[r2SCAN+rVV10] a-SiO2 slab with 4.1 surface OH per nm², reaction O-[C6H15Si]* + Ru(EtCp)2 → O-Ru(EtCp)* + [C6H15Si]EtCp (Ru(EtCp)2 = bis(ethylcyclopentadienyl)ruthenium) at a full inhibitor layer of butyl(dimethylamino)dimethylsilane (bound by SiMe2(nBu)(NMe2) + H* → SiC6H15* + C2H7N; 2.1 per nm²), supercell area of 1.45 nm² (remark: not checked against measurements; from a constrained structure, not a true saddle; one patch of a glass that a learned potential made; the slab has a lower form): energy of the transition state with respect to the separated reactants = 3.58 eV, reaction barrier from the adsorbed state = 4.31 eV